Compound; System; Method; Remark; Total electron ionization cross section at 10 eV [Å²]; Total electron ionization cross section at 12 eV [Å²]; Total electron ionization cross section at 15 eV [Å²]; Total electron ionization cross section at 20 eV [Å²]; Total electron ionization cross section at 30 eV [Å²]; Total electron ionization cross section at 50 eV [Å²]
gaseous Y(SiH3)Cl2; name: dichloro(silyl)yttrium; binary-encounter-Bethe (BEB) theory on G0W0 levels//ωB97X-D3(BJ); not checked against measurements; 0.244; 0.764; 3.70; 8.00; 13.0; 16.3